beta-zirconium nitride bromide, niobium dopant on a zirconium site, at the allowed chemical potentials that minimize its formation energy / r2SCAN+rVV10 with HSE06 band edges (remark: further charges may be stable) / formation energy with Fermi level at valence band top (charge +1): -1.43 eV / formation energy with Fermi level at valence band top (charge 0): 0.84 eV
BiGeTeO6 (P-31c, No. 163) / r²SCAN / net moment: 0.0 μB/atom
Ag3(PF6)F2 (C222, No. 21) / r2SCAN with spin–orbit coupling (remark: The holes are so heavy that they may hop rather than move in bands, which the calculation assumes) / undoped conductivity over relaxation time (900 K): 0.00018 ×10¹⁸ per Ω m s
GeVMoO6 (Pc) / r2SCAN+U shifted to the HSE06 gap / direct absorption at 589 nm: 13 per μm
La3Rh2PtSn3 (P-62m, No. 189) / r²SCAN / field gradient Vzz (Pt): 0.25 ×10²¹ V/m² / field gradient's asymmetry (Pt): 0.00
PoO2 (Fm-3m), Ta on Po's site, in the growth that favours it most / r2SCAN with HSE06 band edges (remark: further charges may be stable) / formation energy with Fermi level at valence band top (charge +1): -2.04 eV / formation energy with Fermi level at valence band top (charge 0): 0.55 eV
CrPtB (Cmcm) / r²SCAN / Curie Weiss temperature: -1910 K
wurtzite zinc oxide (P6_3mc, No. 186), vanadium dopant on a zinc site, at the allowed chemical potentials that minimize its formation energy / r2SCAN with HSE06 band edges (remark: further charges may be stable) / formation energy with Fermi level at valence band top (charge +1): -1.82 eV
NiPt (R-3m, No. 166) / r2SCAN with spin–orbit coupling / orbital moments (spins along c, Ni): 0.050 μB / orbital moments (spins along c, Pt): 0.028 μB / orbital moments (spins along a, Ni): 0.025 μB
Ca2ScIrO6 (C2/m, No. 12), 193Ir Mössbauer spectroscopy / r²SCAN / quadrupole splitting (Ir): 1.42 mm/s / field gradient Vzz (Ir): 9.18 ×10²¹ V/m² / field gradient's asymmetry (Ir): 0.12
Y6IrO12 (R-3, No. 148) / r²SCAN / field gradient Vzz (Ir): 8.49 ×10²¹ V/m² / field gradient's asymmetry (Ir): 0.01 / quadrupole coupling size (Ir): 167 MHz / highest NQR line (Ir): 83.7 MHz
LaGa3(BO3)4 (R32, No. 155), electron transport / HSE06 with spin–orbit coupling / highest power factor over relaxation time (300 K): 9.5 ×10¹⁰ W/(m K² s) / highest power factor over relaxation time (600 K): 24 ×10¹⁰ W/(m K² s) / highest power factor over relaxation time (900 K): 35 ×10¹⁰ W/(m K² s)